First-principles data

Within a symmetry test for polarity (on r2SCAN+U's structure), LiMnF3 in Pnma is found to have an ideal polarisation reversal field of 0 MV/cm.

tetragonal SrTi2SnO6 in I4mm, no. 107 was studied in a switching path (energies and Berry phases in r2SCAN), where its ideal polarisation reversal field equals 8.2 MV/cm.